formula & space group & case & method & remark & result \\
\hline
TiAlN2 & I41/amd & He trapped at a vacancy of Al, He next to 6 N and 4 Al, one Ti atom moved from its own site to a site of Al & r2SCAN meta-GGA & - & Bader charge of He -0.06 e; Bader volume of He 4.7 Å³ \\
slab of Si(111) whose top-layer atoms are each capped with one H & - & etch step (*Si)GeH(OH)2 + H(g) → *Si• + GeH2(OH)2(g) (H• breaking the last Ge-Si back bond, from the Ge side), 1.15 nm² cell & HSE06-D3(BJ)//r2SCAN+rVV10 with a ωB97M-V cluster correction & not checked against measurements & reaction energy (from the separated reactants to the separated products) -0.68 eV; reaction energy (from the separated reactants to the adsorbed products, before desorption) -0.94 eV; desorption energy of the gaseous product 0.26 eV \\
a-InZnO (In:Zn = 1:2) & - & O atom (bonded to 1 In and 3 Zn; 3.39 Å from the defect) at interstitial H (charge +1; as a hydroxyl; nearest metals Zn at 2.2 Å, Zn at 2.5 Å, In at 2.6 Å, In at 2.6 Å and In at 2.8 Å) & HSE06 on r2SCAN geometries & such values missed their lab check; a learned potential made the glass & quadrupole coupling C_Q of ¹⁷O 1.94 MHz \\
clean wz-ZnO(10$\bar{1}$0) surface & - & surface Zn atom (bonded to 3 O, and to Cl of the adsorbate; 0.1 Å above the adsorbate-free surface's top heavy atom; one of 3 alike) beside reacted MoO2Cl2 (split into ClMoO2 (on O and Zn) and Cl (on Zn)), coverage 0.75 per nm² & HSE06 ΔSCF on r2SCAN+rVV10 geometries & its lab check passed, but had no case like this; its calibration, in a metal, may not carry over; other products may be lower & core-level Zn 2p3/2 binding energy (from the vacuum level of the adsorbate-free surface, calibrated to one measured line) 1026.79 eV \\
a-InGaZnO (In:Ga:Zn = 1:2:1) & - & O atom (neighbours Ga at 1.89 Å (which has 4 O), Ga at 1.94 Å (5 O), Ga at 1.95 Å (4 O); 3.29 Å from the defect) at an O vacancy (charge +2; the missing O was bonded to 1 In and 2 Ga; nearest metals Ga at 2.1 Å, Ga at 2.3 Å, In at 3.2 Å, In at 3.4 Å and Ga at 3.5 Å), 1 eV broadening, energy scale calibrated to ZnO's measured peak & LAK with a full core hole on r2SCAN geometries & such values missed their lab check; a learned potential made the glass; the structure isn't a minimum in HSE06; includes a lasting rearrangement of the glass & onset of the O K-edge absorption (where the cross-section reaches 0.25 Mb) 532.53 eV; centroid of the O K-edge absorption (over 528 to 548 eV) 538.75 eV; peak energy of the O K-edge absorption (the only peak) 534.1 eV \\
the reaction chd* → cyclo[CH2CHCHCHCHCH]* + H* on Ru(0001) precovered with 1.9 (MeCp) per nm² & - & 1.59 nm² cell, chd: 1,3-cyclohexadiene & rev-vdW-DF2 & this method missed its lab check on clean surfaces' barriers & activation barrier from the adsorbed reactant 0.17 eV \\
2H-aluminium nitride & - & H-Ti pair (H$_{\mathrm{i}}$–Ti$_{\mathrm{Al}}$), charge +1, spin 1/2, about Cs symmetry, nucleus: N with 3 Al at 1.88 to 1.89 Å and 1 Ti at 2.07 Å, 2.07 Å from the atom with the most spin & r2SCAN on HSE06 geometries & this charge is never the stable one; in a test radical the isotropic part was over 25% off the all-electron value & isotropic ¹⁴N hyperfine coupling a -1.44 MHz; axial ¹⁴N hyperfine coupling b (A∥ = a + 2b) 1.53 MHz \\
zinc-blende GaAs & F-43m & Ga on As's site next to a vacancy of As, net spin 0 μB at charge +1 and 1 μB at charge 0, in a metastable form at charge 0 & HISS + one-dimensional multiphonon theory with HSE06 coupling & depends on where the coupling is taken; such values missed their lab check badly, and real capture can be far faster & direct multiphonon capture cross-section at 300 K (hole capture at charge 0) 2.2e-15 cm² \\
bixbyite In$_2$O$_3$(111) hydroxylated to 3.4 bridging OH groups per nm² & - & band of the antisymmetric Si-C stretch of CH3 bonded to Si (mixed with the rock of CH3 bonded to Si; one mode per cell) at the reacting site after the step O-H* + SiMe3(NMe2) → O-SiMe3* + HNMe2, 1.8 nm² cell & rev-vdW-DF2 & the product may have lower forms & mean length of the stretching bonds 1.880 Å \\
the reaction SiHCl3* → SiHCl2* + Cl* on Ru/Si-terminated CsCl-type RuSi(110) precovered with 7.2 Cl per nm² & - & 0.97 nm² cell & r2SCAN+rVV10//rev-vdW-DF2 & the same calculation in rev-vdW-DF2 missed its lab check on clean surfaces' barriers; the surface itself rearranges; the layer rearranges into a higher form than its reference, and a lower one may exist; DFT didn't follow the whole path; it binds differently on the clean surface; the clean surface's value is doubtful & energy of the transition state less that on the clean surface, both relative to the gas 1.12 eV \\
interstitial O near the interface of Hf0.5Zr0.5O2/SiO2 on Si(001) & - & 0.7 Å into the amorphous SiO2 from interface 2, the first interface of SiO2 with Hf0.5Zr0.5O2, bonded to 1 Hf + 2 Zr at charge 0, bonded to 1 Hf + 2 Si at charge -2 & r2SCAN meta-GGA & one site in one model; one charge is only metastable; the defect moves or rebonds away from this site; its depth differs with its charge; the same calculation in HSE06 missed its lab check & transition level above valence band of Si (0/-1) -0.14 eV; transition level above valence band of Si (0/-2) -1.59 eV \\
one adsorbed molybdenum atom at a step with a triangular microfacet (B type) on the (0001) surface of rhenium & - & - & transition-state theory on r2SCAN+rVV10 & this method missed its lab check on barriers; the prefactor is assumed, and may be tenfold off & rate per path of descending the step by exchange (25 °C) 0.00026 s⁻¹; rate per path of descending the step by exchange (100 °C) 0.42 s⁻¹; rate per path of descending the step by exchange (250 °C) 2000 s⁻¹; rate per path of descending the step by exchange (400 °C) 210000 s⁻¹ \\
ordered GeSe$_{0.25}$S$_{0.75}$ & P$\bar{1}$ & F interstitial (F$_{\mathrm{i}}$), an ordered alloy & r2SCAN+rVV10 & - & distance from the F atom to its nearest neighbour, Ge (charge +1) 1.77 Å; distance from the F atom to its nearest neighbour, Ge (charge -1) 2.07 Å \\
clean Mo(110) surface & - & Mo atom (bonded to 6 C, and to 4 Mo of the surface) of intact adsorbed Mo(C6H6)2, coverage 0.89 per nm² & RPBE ΔSCF on r2SCAN+rVV10 geometries & its lab check passed, but had no case like this; partly dissociated, with a bond stretched by over 18%; less sure for a transition metal in a compound & core-level Mo 3d5/2 binding energy (from the Fermi level, calibrated to one measured line) 227.53 eV; core-level Mo 3d5/2 binding-energy shift (relative to the substrate's own line) -0.37 eV \\
corundum (aluminium oxide) & - & Ta interstitial (Ta$_{\mathrm{i}}$), charge -1, spin 1, about C1 symmetry, nucleus: Ta with 5 O at 2.14 to 2.23 Å and 2 Al at 2.34 Å, part of the defect and with the most spin & DD-PBE0 on HSE06 geometries & transition-metal guests' couplings missed their lab check; this charge is never the stable one; the ground state is unsure; the orbital term is left out, and may be large; the isotropic part lacks core polarization & axial ¹⁸¹Ta hyperfine coupling b (A∥ = a + 2b) -8.21 MHz \\
a-InGaZnO (In:Ga:Zn = 2:3:1) & - & In atom (bonded to 5 O; to 6 O without the defect; 3.30 Å from the defect) at interstitial H (charge -1; as H on metal; nearest metals In at 1.9 Å, In at 2.0 Å, Ga at 2.7 Å, In at 3.1 Å and Zn at 3.2 Å) & r2SCAN meta-GGA & not checked against measurements; a learned potential made the glass; usually not the lowest form at this charge; includes a lasting rearrangement of the glass; without the cell's charged background, about 0.2 eV higher per unit of positive charge; with the core hole its sign may differ & initial-state In 1s binding-energy shift (relative to its element's mean in the defect-free film) 0.00 eV; initial-state In 1s binding-energy shift (relative to the same atom without the defect) -0.23 eV \\